Calculated properties

Si impurity at the bcc-W Σ11(113)[1-10] STGB, most stable interstitial segregation site, A = 1.00 nm² per solute atom by r²SCAN (remark: this method missed its lab check) -> segregation energy from a substitutional site in bulk W (negative if bound) -1.12 eV